{"formula": "ZrO2 + 6.25 at.% Ga (cation basis), orthorhombic Pbca, antipolar, with 1.56% of O sites empty to balance the dopant charge", "case": "epitaxially strained to the (001) plane of the polar phase at +2% biaxial strain, in its own lowest-energy orientation, single Zr30Ga2O63 SQS", "xc": "r2SCAN+rVV10", "average Bader charge per Ga atom [e]": 1.99, "average Bader charge per Zr atom [e]": 2.69, "average Bader charge per O atom [e]": -1.34}
{"formula": "GaN, layered hexagonal, buckling suppressed by constraint, cation-site dopants Be (16.7%) and Hf (16.7%)", "case": "fully relaxed, single Ga32Be8Hf8N48 SQS", "xc": "r2SCAN+rVV10", "average Bader charge per Ga atom [e]": 1.68, "average Bader charge per Be atom [e]": 1.74, "average Bader charge per Hf atom [e]": 2.36, "average Bader charge per N atom [e]": -1.80}
{"formula": "antipolar orthorhombic (Pbca) ZrO2 with Ga on 3.12% of the cation sites and V on 3.12% of the cation sites", "case": "stress-free, one quasi-random Zr30GaVO64 cell", "xc": "r2SCAN+rVV10", "average Bader charge per Ga atom [e]": 2.02, "average Bader charge per Zr atom [e]": 2.69, "average Bader charge per V atom [e]": 2.33, "average Bader charge per O atom [e]": -1.33}
{"formula": "rock salt GaN with Mg on 37.5% of the cation sites and W on 12.5% of the cation sites", "case": "stress-free, one quasi-random Ga24Mg18W6N48 cell", "xc": "r2SCAN+rVV10", "average Bader charge per Ga atom [e]": 1.71, "average Bader charge per Mg atom [e]": 1.72, "average Bader charge per W atom [e]": 2.59, "average Bader charge per N atom [e]": -1.82}